Computed values

We ran r²SCAN-D4//PBE0-D3(BJ) on the gas-phase reaction ZrCl4 + H2O → ZrCl3(OH) + HCl (remark: not checked against measurements) and found that its ΔH_rxn at 298 K is 15.5 kJ/mol.